| crystal | symmetry | system | functional | remark | E − E(P-4m2 order, 67% unlike pairs) [meV per atom] |
|---|---|---|---|---|---|
| Li2CuS2 | P-4m2, no. 115 | P-4m2-ordered, unlike-pair fraction 33% | PBE+D3(BJ) | doubtful: it includes the strain energy of another functional's geometry | 64.87 |